Within r2SCAN meta-GGA, RhPt2Al3 (P4/mmm) is found to have a volume-normalized absorption cross section of a small nanosphere in water (400–700 nm) of 22 μm²/μm³ and a volume-normalized absorption cross section of a small nanosphere in water (700–1350 nm) of 6.7 μm²/μm³.
ZrNiRhCu (Pmmm) was studied in r2SCAN meta-GGA, where its volume-normalized absorption cross section of a small nanosphere in water (400–700 nm) equals 7.8 μm²/μm³ and its volume-normalized absorption cross section of a small nanosphere in water (700–1350 nm) equals 1.7 μm²/μm³.
Mg8Au2Ge (Immm) was studied in r2SCAN meta-GGA, where its volume-normalized absorption cross section of a small nanosphere in water (400–700 nm) equals 10 μm²/μm³ and its volume-normalized absorption cross section of a small nanosphere in water (700–1350 nm) equals 5.3 μm²/μm³.
CuAu (Pm-3m) was studied in r2SCAN meta-GGA, where its volume-normalized absorption cross section of a small nanosphere in water (400–700 nm) equals 32 μm²/μm³ and its volume-normalized absorption cross section of a small nanosphere in water (700–1350 nm) equals 1.2 μm²/μm³.
Pt2SnGe2 (C2/m) was studied in r2SCAN meta-GGA, where its volume-normalized absorption cross section of a small nanosphere in water (400–700 nm) equals 13 μm²/μm³ and its volume-normalized absorption cross section of a small nanosphere in water (700–1350 nm) equals 5.3 μm²/μm³.
Mg3Ag (Pmmn) was studied in r2SCAN meta-GGA, where its volume-normalized absorption cross section of a small nanosphere in water (400–700 nm) equals 7.8 μm²/μm³ and its volume-normalized absorption cross section of a small nanosphere in water (700–1350 nm) equals 3.1 μm²/μm³.
NiCu3 (C2/m) was studied in r2SCAN meta-GGA, where its volume-normalized absorption cross section of a small nanosphere in water (400–700 nm) equals 19 μm²/μm³ and its volume-normalized absorption cross section of a small nanosphere in water (700–1350 nm) equals 4.3 μm²/μm³.
Ba2RhCuGa6 (R-3m) was studied in r2SCAN meta-GGA, where its volume-normalized absorption cross section of a small nanosphere in water (400–700 nm) equals 16 μm²/μm³ and its volume-normalized absorption cross section of a small nanosphere in water (700–1350 nm) equals 5.1 μm²/μm³.
Bi3Te (Pmmn) was studied in r2SCAN+rVV10, where its volume-normalized absorption cross section of a small nanosphere in water (400–700 nm) equals 4.2 μm²/μm³ and its volume-normalized absorption cross section of a small nanosphere in water (700–1350 nm) equals 0.84 μm²/μm³.
Sr3Pt2P3 (Cmcm) was studied in r2SCAN meta-GGA, where its volume-normalized absorption cross section of a small nanosphere in water (400–700 nm) equals 14 μm²/μm³ and its volume-normalized absorption cross section of a small nanosphere in water (700–1350 nm) equals 7.0 μm²/μm³.
Within r2SCAN meta-GGA, Ca2PdPt3Ga4 (P-4m2) is found to have a volume-normalized absorption cross section of a small nanosphere in water (400–700 nm) of 28 μm²/μm³ and a volume-normalized absorption cross section of a small nanosphere in water (700–1350 nm) of 4.2 μm²/μm³.
Within r2SCAN meta-GGA, Co2CrGa (P4/mmm) is found to have a volume-normalized absorption cross section of a small nanosphere in water (400–700 nm) of 8.7 μm²/μm³ and a volume-normalized absorption cross section of a small nanosphere in water (700–1350 nm) of 4.4 μm²/μm³.